Calculated properties

## alpha-Al2O3 (R-3c), Be on Al's site, charge +1, spin 1, about C1 symmetry, nucleus: Al with 6 O at 1.82 to 1.98 Å, 1.89 Å from the atom with the most spin
HSE06 results
²⁷Al C<sub>Q</sub>: -2.75 MHz
electric field gradient asymmetry parameter: 0.15
local spin population from Voronoi analysis: -0.008 electrons
PAW-sphere s spin population of the atom: -0.003 electrons
N<sub>p</sub>↑ − N<sub>p</sub>↓ in the atom's PAW sphere: -0.005 electrons
atomic d spin population ρ<sub>d</sub> (PAW sphere): -0.001 electrons

## wurtzite AlN (P63mc), Li on Al's site, charge 0, spin 1, about Cs symmetry, nucleus: Al with 4 N at 1.87 to 1.89 Å, 1.89 Å from the atom with the most spin
PBEsol on HSE06 geometries results
²⁷Al C<sub>Q</sub>: 3.56 MHz
local spin population from Voronoi analysis: 0.001 electrons